First-principles data

orthorhombic Ba2GaLuO5 in Cmcm / HSE06 / ΔEf: -2.8 eV/atom